{"compound": "Heusler FeCo₂Ge", "system": "-2% biaxial strain in the (110) plane", "method": "LDA", "average Fermi velocity [10⁵ m/s]": 1.891, "electron spin polarization in an energy window around E_F [%]": -69.39, "maximum local spin moment [μB]": 2.608}
{"compound": "α-Ta₂C", "space_group": "P3̄m1", "method": "LDA", "remark": "doubtful", "average Fermi velocity [10⁵ m/s]": 3.998}
{"compound": "VRuCoCd", "space_group": "P4mm", "method": "AM05", "remark": "doubtful", "average Fermi velocity [10⁵ m/s]": 2.355}
{"compound": "PtPdAgIn", "space_group": "Pmmm", "method": "r²SCAN+rVV10", "remark": "doubtful", "average Fermi velocity [10⁵ m/s]": 6.073}